Task: estimate the RPBE result for adsorption of N$_{2}$ on Ta-terminated θ-TaN(0001) (bare) (intact molecule, surface coverage 1.12 nm^-2) (remark: the surface is metastable, as it has a lower form).
Answer: shortest bond from adsorbate N to surface Ta 2.13 angstrom